orthorhombic Cd₂BeS₂Se (space group Imm2, orthorhombic) was studied in vdW-DF2, where its frequency of the lowest Γ-point optical mode (negative values denote imaginary frequencies) equals 43.29 1/cm.

In2GaAlSe4 (space group C2) was studied in PBEsol, where its frequency of the lowest Γ-point optical mode (negative values denote imaginary frequencies) equals 30.28 1/cm, its ⟨ε∞⟩ equals 11.29 and its n∞ (orientational average) equals 3.359.